Computed values

| Crystal | Space group | System | Theory | Remark | Frequency of the lowest Γ-point optical mode (negative values denote imaginary frequencies) [cm^-1] |
|---|---|---|---|---|---|
| monoclinic ordered MgScMo₀.₅W₀.₅O₄ | C2/m, no. 12 | +1.5% strain along [010], no Poisson relaxation | r²SCAN | not the ground state | -262.3 |